[r²SCAN with HSE06 band edges] Hf3O3N2 (Cmcm, no. 63), Cl_O, 8f (0, 0.04, 0.12), growth conditions giving the lowest defect formation energy: defect formation energy E^f for a mid-gap Fermi level = 1.31 eV
[DFT (r2SCAN)] PtPd6Ta (I4/mmm, no. 139): electric field gradient (EFG) Vzz at tantalum nuclei = -0.83 ×10²¹ V/m², Ta quadrupolar coupling constant CQ (absolute value) = 63.4 MHz, highest pure quadrupole resonance frequency of tantalum = 13.6 MHz, electric field gradient (EFG) Vzz at platinum nuclei = -15.0 ×10²¹ V/m², EFG asymmetry (Pt) = 0.00